DFT results

[transition-state theory with Eckart tunneling on ωB97M-V//ωB97X-D3(BJ)] gas-phase ligand exchange MoCp2Cl2 + AlH3 → MoHCp2Cl + AlH2Cl (remark: not checked against measurements; overstated, as the saddle lies below the reactants): log10 of the high-pressure-limit rate constant (cm³ molecule⁻¹ s⁻¹) at 100 °C = -15.2, log10 of the high-pressure-limit rate constant (cm³ molecule⁻¹ s⁻¹) at 200 °C = -15.0, log10 of the high-pressure-limit rate constant (cm³ molecule⁻¹ s⁻¹) at 300 °C = -14.9, log10 of the high-pressure-limit rate constant (cm³ molecule⁻¹ s⁻¹) at 400 °C = -14.8
[transition-state theory with Eckart tunneling on r2SCAN-D4//ωB97X-D3(BJ)] the gas-phase silylation RhCl(PF3)2 + Si2H6 → Rh(SiH3)(PF3)2 + SiH3Cl (remark: not checked against measurements; in ωB97M-V at 300 °C it's limited by collisions, so only an upper bound; a far lower saddle may exist; overstated, as the saddle lies below the reactants): log10 of the high-pressure-limit rate constant (cm³ molecule⁻¹ s⁻¹) at 100 °C = -9.5, log10 of the high-pressure-limit rate constant (cm³ molecule⁻¹ s⁻¹) at 200 °C = -9.5, log10 of the high-pressure-limit rate constant (cm³ molecule⁻¹ s⁻¹) at 300 °C = -9.4, log10 of the high-pressure-limit rate constant (cm³ molecule⁻¹ s⁻¹) at 400 °C = -9.5
[transition-state theory with Eckart tunneling on ωB97M-V//ωB97X-D3(BJ)] vapor-phase SiH4 addition to MoO2Cl2 producing MoO(SiH3)(OH)Cl2 (remark: not checked against measurements; may be far slower at low pressure): log10 of the high-pressure-limit rate constant (cm³ molecule⁻¹ s⁻¹) at 100 °C = -37.6, log10 of the high-pressure-limit rate constant (cm³ molecule⁻¹ s⁻¹) at 200 °C = -32.5, log10 of the high-pressure-limit rate constant (cm³ molecule⁻¹ s⁻¹) at 300 °C = -29.1, log10 of the high-pressure-limit rate constant (cm³ molecule⁻¹ s⁻¹) at 400 °C = -26.7
[transition-state theory with Eckart tunneling on r2SCAN-D4//ωB97X-D3(BJ)] homogeneous gas-phase silylation step Zn(C2H5)2 + SiHCl3 → Zn(SiCl3)(C2H5) + C2H6 (remark: not checked against measurements): log10 of the high-pressure-limit rate constant (cm³ molecule⁻¹ s⁻¹) at 100 °C = -31.0, log10 of the high-pressure-limit rate constant (cm³ molecule⁻¹ s⁻¹) at 200 °C = -27.7, log10 of the high-pressure-limit rate constant (cm³ molecule⁻¹ s⁻¹) at 300 °C = -25.5, log10 of the high-pressure-limit rate constant (cm³ molecule⁻¹ s⁻¹) at 400 °C = -23.9
[transition-state theory with Eckart tunneling on ωB97M-V//ωB97X-D3(BJ) (ωB97X-V for some structures)] the gas-phase ligand exchange WF6 + AlI3 → WF5I + AlFI2 (remark: not checked against measurements; part of the path wasn't followed, so the barrier may be higher): log10 of the high-pressure-limit rate constant (cm³ molecule⁻¹ s⁻¹) at 100 °C = -18.5, log10 of the high-pressure-limit rate constant (cm³ molecule⁻¹ s⁻¹) at 200 °C = -17.7, log10 of the high-pressure-limit rate constant (cm³ molecule⁻¹ s⁻¹) at 300 °C = -17.1, log10 of the high-pressure-limit rate constant (cm³ molecule⁻¹ s⁻¹) at 400 °C = -16.7
[transition-state theory with Eckart tunneling on r2SCAN-D4//ωB97X-D3(BJ)] vapor-phase conversion of NbI5 to Nb(N(CH3)2)I4 by ligand exchange with SiH3N(CH3)2 (byproduct SiH3I) (remark: not checked against measurements): log10 of the high-pressure-limit rate constant (cm³ molecule⁻¹ s⁻¹) at 100 °C = -25.8, log10 of the high-pressure-limit rate constant (cm³ molecule⁻¹ s⁻¹) at 200 °C = -23.9, log10 of the high-pressure-limit rate constant (cm³ molecule⁻¹ s⁻¹) at 300 °C = -22.6, log10 of the high-pressure-limit rate constant (cm³ molecule⁻¹ s⁻¹) at 400 °C = -21.7
[transition-state theory with Eckart tunneling on PW6B95-D3(BJ)//ωB97X-D3(BJ)] MoCl4 + CH3OH → Mo(CH3O)Cl3 + HCl (gas-phase protonolysis) (remark: the same calculation in ωB97M-V missed its lab check on rates): log10 of the high-pressure-limit rate constant (cm³ molecule⁻¹ s⁻¹) at 100 °C = -14.7, log10 of the high-pressure-limit rate constant (cm³ molecule⁻¹ s⁻¹) at 200 °C = -14.4, log10 of the high-pressure-limit rate constant (cm³ molecule⁻¹ s⁻¹) at 300 °C = -14.2, log10 of the high-pressure-limit rate constant (cm³ molecule⁻¹ s⁻¹) at 400 °C = -14.0
[transition-state theory with Eckart tunneling on PW6B95-D3(BJ)//ωB97X-D3(BJ)] the gas-phase protolysis TaF5 + HCl → TaClF4 + HF (remark: the same calculation in ωB97M-V missed its lab check on rates): log10 of the high-pressure-limit rate constant (cm³ molecule⁻¹ s⁻¹) at 100 °C = -16.5, log10 of the high-pressure-limit rate constant (cm³ molecule⁻¹ s⁻¹) at 200 °C = -15.7, log10 of the high-pressure-limit rate constant (cm³ molecule⁻¹ s⁻¹) at 300 °C = -15.2, log10 of the high-pressure-limit rate constant (cm³ molecule⁻¹ s⁻¹) at 400 °C = -14.8
[transition-state theory with Eckart tunneling on PBE0-D3(BJ)//ωB97X-D3(BJ)] the gas-phase ligand exchange WCl6 + Si2H6 → WHCl5 + SiH3SiH2Cl (remark: not checked against measurements; part of the path wasn't followed, so the barrier may be higher): log10 of the high-pressure-limit rate constant (cm³ molecule⁻¹ s⁻¹) at 100 °C = -25.5, log10 of the high-pressure-limit rate constant (cm³ molecule⁻¹ s⁻¹) at 200 °C = -23.0, log10 of the high-pressure-limit rate constant (cm³ molecule⁻¹ s⁻¹) at 300 °C = -21.4, log10 of the high-pressure-limit rate constant (cm³ molecule⁻¹ s⁻¹) at 400 °C = -20.2
[transition-state theory with Eckart tunneling on CCSD(T)//ωB97X-D3(BJ)] vapor-phase ligand metathesis of SiH2Cl2 with Zn(C2H5)2 giving SiH2ClCH2CH3 and Zn(C2H5)Cl (remark: not checked against measurements; its basis overbinds saddles with such heavy atoms, so the barrier is probably too low): log10 of the high-pressure-limit rate constant (cm³ molecule⁻¹ s⁻¹) at 100 °C = -26.5, log10 of the high-pressure-limit rate constant (cm³ molecule⁻¹ s⁻¹) at 200 °C = -24.1, log10 of the high-pressure-limit rate constant (cm³ molecule⁻¹ s⁻¹) at 300 °C = -22.5, log10 of the high-pressure-limit rate constant (cm³ molecule⁻¹ s⁻¹) at 400 °C = -21.4
[transition-state theory with Eckart tunneling on PBE0-D3(BJ)//ωB97X-D3(BJ)] vapor-phase N2H4 addition to MoO2Cl2 producing MoO(NH2NH)(OH)Cl2 (remark: not checked against measurements; may be far slower at low pressure): log10 of the high-pressure-limit rate constant (cm³ molecule⁻¹ s⁻¹) at 100 °C = -21.9, log10 of the high-pressure-limit rate constant (cm³ molecule⁻¹ s⁻¹) at 200 °C = -20.6, log10 of the high-pressure-limit rate constant (cm³ molecule⁻¹ s⁻¹) at 300 °C = -19.6, log10 of the high-pressure-limit rate constant (cm³ molecule⁻¹ s⁻¹) at 400 °C = -18.9
[transition-state theory with Eckart tunneling on PBE0-D3(BJ)//ωB97X-D3(BJ)] vapor-phase ligand metathesis of SiH(CH3)3 with Si2H6 giving SiH2(CH3)2 and CH3SiH2SiH3 (remark: not checked against measurements): log10 of the high-pressure-limit rate constant (cm³ molecule⁻¹ s⁻¹) at 100 °C = -53.3, log10 of the high-pressure-limit rate constant (cm³ molecule⁻¹ s⁻¹) at 200 °C = -45.2, log10 of the high-pressure-limit rate constant (cm³ molecule⁻¹ s⁻¹) at 300 °C = -39.9, log10 of the high-pressure-limit rate constant (cm³ molecule⁻¹ s⁻¹) at 400 °C = -36.1
[transition-state theory with Eckart tunneling on PBE0-D3(BJ)//ωB97X-D3(BJ)] insertion reaction SiF4 + SiCl2 → SiCl2FSiF3 in the gas phase (remark: the same calculation in ωB97M-V missed its lab check on rates; may be far slower at low pressure): log10 of the high-pressure-limit rate constant (cm³ molecule⁻¹ s⁻¹) at 100 °C = -23.0, log10 of the high-pressure-limit rate constant (cm³ molecule⁻¹ s⁻¹) at 200 °C = -21.1, log10 of the high-pressure-limit rate constant (cm³ molecule⁻¹ s⁻¹) at 300 °C = -19.9, log10 of the high-pressure-limit rate constant (cm³ molecule⁻¹ s⁻¹) at 400 °C = -19.0
[transition-state theory with Eckart tunneling on CCSD(T)//ωB97X-D3(BJ)] Zn(CH3)2 + HCl → Zn(CH3)Cl + CH4 (gas-phase protonolysis) (remark: the same calculation in ωB97M-V missed its lab check on rates; its basis overbinds saddles with such heavy atoms, so the barrier is probably too low): log10 of the high-pressure-limit rate constant (cm³ molecule⁻¹ s⁻¹) at 100 °C = -17.0, log10 of the high-pressure-limit rate constant (cm³ molecule⁻¹ s⁻¹) at 200 °C = -16.0, log10 of the high-pressure-limit rate constant (cm³ molecule⁻¹ s⁻¹) at 300 °C = -15.4, log10 of the high-pressure-limit rate constant (cm³ molecule⁻¹ s⁻¹) at 400 °C = -14.9
[transition-state theory with Eckart tunneling on ωB97M-V//ωB97X-D3(BJ)] the gas-phase reaction Si(CH3)2(N(CH3)2)2 + Si(OH)(NH2)3 → Si(CH3)2(N(CH3)2)(OSi(NH2)3) + HN(CH3)2, second reactant: a molecular model of a silanol on nitride; surface modeled: silicon nitride (remark: not checked against measurements; part of the path wasn't followed, so the barrier may be higher): log10 of the high-pressure-limit rate constant (cm³ molecule⁻¹ s⁻¹) at 100 °C = -25.3, log10 of the high-pressure-limit rate constant (cm³ molecule⁻¹ s⁻¹) at 200 °C = -23.6, log10 of the high-pressure-limit rate constant (cm³ molecule⁻¹ s⁻¹) at 300 °C = -22.5, log10 of the high-pressure-limit rate constant (cm³ molecule⁻¹ s⁻¹) at 400 °C = -21.7
[transition-state theory with Eckart tunneling on r2SCAN-D4//ωB97X-D3(BJ)] gas-phase reaction Si(CH3)2(N(CH3)2)2 + Si(OH)(CH3)(OSiH3)2 → Si(CH3)(OSiH3)2(OSi(CH3)2(N(CH3)2)) + HN(CH3)2, second reactant: a molecular model of a silanol beside a methyl; surface modeled: a low-k organosilicate (remark: not checked against measurements; part of the path wasn't followed, so the barrier may be higher): log10 of the high-pressure-limit rate constant (cm³ molecule⁻¹ s⁻¹) at 100 °C = -22.4, log10 of the high-pressure-limit rate constant (cm³ molecule⁻¹ s⁻¹) at 200 °C = -21.4, log10 of the high-pressure-limit rate constant (cm³ molecule⁻¹ s⁻¹) at 300 °C = -20.8, log10 of the high-pressure-limit rate constant (cm³ molecule⁻¹ s⁻¹) at 400 °C = -20.4
[transition-state theory with Eckart tunneling on r2SCAN-D4//ωB97X-D3(BJ)] gas-phase abstraction Ru(EtCp)2 + OH → Ru(cyclo[C(CHCH3)CHCHCHCH])(EtCp) + H2O (remark: not checked against measurements; overstated, as the saddle lies below the reactants): log10 of the high-pressure-limit rate constant (cm³ molecule⁻¹ s⁻¹) at 100 °C = -9.3, log10 of the high-pressure-limit rate constant (cm³ molecule⁻¹ s⁻¹) at 200 °C = -9.3, log10 of the high-pressure-limit rate constant (cm³ molecule⁻¹ s⁻¹) at 300 °C = -9.6, log10 of the high-pressure-limit rate constant (cm³ molecule⁻¹ s⁻¹) at 400 °C = -9.9
[transition-state theory with Eckart tunneling on ωB97M-V//ωB97X-D3(BJ)] gas-phase protolysis Pt(MeCp)(CH3)3 + HCl → Pt(MeCp)(CH3)2Cl + CH4 (remark: this method missed its lab check on rates): log10 of the high-pressure-limit rate constant (cm³ molecule⁻¹ s⁻¹) at 100 °C = -29.7, log10 of the high-pressure-limit rate constant (cm³ molecule⁻¹ s⁻¹) at 200 °C = -26.4, log10 of the high-pressure-limit rate constant (cm³ molecule⁻¹ s⁻¹) at 300 °C = -24.2, log10 of the high-pressure-limit rate constant (cm³ molecule⁻¹ s⁻¹) at 400 °C = -22.6
[transition-state theory with Eckart tunneling on ωB97M-V//ωB97X-D3(BJ)] the gas-phase reaction MoH2Cp2 + B(OH)(OSiH3)2 → MoH(OB(OSiH3)2)Cp2 + H2, second reactant: a molecular model of boron's hydroxyl; surface modeled: silica (remark: not checked against measurements): log10 of the high-pressure-limit rate constant (cm³ molecule⁻¹ s⁻¹) at 100 °C = -38.9, log10 of the high-pressure-limit rate constant (cm³ molecule⁻¹ s⁻¹) at 200 °C = -33.9, log10 of the high-pressure-limit rate constant (cm³ molecule⁻¹ s⁻¹) at 300 °C = -30.6, log10 of the high-pressure-limit rate constant (cm³ molecule⁻¹ s⁻¹) at 400 °C = -28.2
[transition-state theory with Eckart tunneling on PW6B95-D3(BJ)//ωB97X-D3(BJ)] homogeneous gas-phase silylation step AlH(CH3)2 + Si2H6 → AlH(SiH3)(CH3) + SiH3CH3 (remark: not checked against measurements): log10 of the high-pressure-limit rate constant (cm³ molecule⁻¹ s⁻¹) at 100 °C = -31.8, log10 of the high-pressure-limit rate constant (cm³ molecule⁻¹ s⁻¹) at 200 °C = -28.3, log10 of the high-pressure-limit rate constant (cm³ molecule⁻¹ s⁻¹) at 300 °C = -25.9, log10 of the high-pressure-limit rate constant (cm³ molecule⁻¹ s⁻¹) at 400 °C = -24.3
[transition-state theory with Eckart tunneling on ωB97M-V//ωB97X-D3(BJ)] gas-phase reaction HfI4 + Si(CH3)(OSiH3)3 → Hf(CH3)I3 + SiI(OSiH3)3, second reactant: a molecular model of a methyl; surface modeled: a low-k organosilicate (remark: not checked against measurements; another of the model's groups binds in the highest saddle, which may lie too low): log10 of the high-pressure-limit rate constant (cm³ molecule⁻¹ s⁻¹) at 100 °C = -35.4, log10 of the high-pressure-limit rate constant (cm³ molecule⁻¹ s⁻¹) at 200 °C = -31.4, log10 of the high-pressure-limit rate constant (cm³ molecule⁻¹ s⁻¹) at 300 °C = -28.8, log10 of the high-pressure-limit rate constant (cm³ molecule⁻¹ s⁻¹) at 400 °C = -26.9
[transition-state theory with Eckart tunneling on CCSD(T)//ωB97X-D3(BJ)] vapor-phase ligand metathesis of MoO2Cl2 with Al(CH3)3 giving MoO2(CH3)Cl and Al(CH3)2Cl (remark: not checked against measurements; overstated, as the saddle lies below the reactants; its basis overbinds saddles with such heavy atoms, so the barrier is probably too low): log10 of the high-pressure-limit rate constant (cm³ molecule⁻¹ s⁻¹) at 100 °C = -11.4, log10 of the high-pressure-limit rate constant (cm³ molecule⁻¹ s⁻¹) at 200 °C = -12.1, log10 of the high-pressure-limit rate constant (cm³ molecule⁻¹ s⁻¹) at 300 °C = -12.6, log10 of the high-pressure-limit rate constant (cm³ molecule⁻¹ s⁻¹) at 400 °C = -12.9
[transition-state theory with Eckart tunneling on r2SCAN-D4//ωB97X-D3(BJ)] the gas-phase reaction Al(CH3)3 + Si(OH)(NH2)3 → Al(OSi(NH2)3)(CH3)2 + CH4, second reactant: a molecular model of a silanol on nitride; surface modeled: silicon nitride (remark: not checked against measurements; overstated, as the saddle lies below the reactants): log10 of the high-pressure-limit rate constant (cm³ molecule⁻¹ s⁻¹) at 100 °C = -9.6, log10 of the high-pressure-limit rate constant (cm³ molecule⁻¹ s⁻¹) at 200 °C = -10.4, log10 of the high-pressure-limit rate constant (cm³ molecule⁻¹ s⁻¹) at 300 °C = -11.3, log10 of the high-pressure-limit rate constant (cm³ molecule⁻¹ s⁻¹) at 400 °C = -11.8
[transition-state theory with Eckart tunneling on PBE0-D3(BJ)//ωB97X-D3(BJ)] the gas-phase reaction Si(CH3)2(N(CH3)2)2 + SiF(OH)(OSiH3)2 → Si(CH3)2(N(CH3)2)(OSiF(OSiH3)2) + HN(CH3)2, second reactant: a molecular model of a silanol beside a fluoride; surface modeled: silica (remark: not checked against measurements; part of the path wasn't followed, so the barrier may be higher): log10 of the high-pressure-limit rate constant (cm³ molecule⁻¹ s⁻¹) at 100 °C = -21.7, log10 of the high-pressure-limit rate constant (cm³ molecule⁻¹ s⁻¹) at 200 °C = -21.0, log10 of the high-pressure-limit rate constant (cm³ molecule⁻¹ s⁻¹) at 300 °C = -20.5, log10 of the high-pressure-limit rate constant (cm³ molecule⁻¹ s⁻¹) at 400 °C = -20.1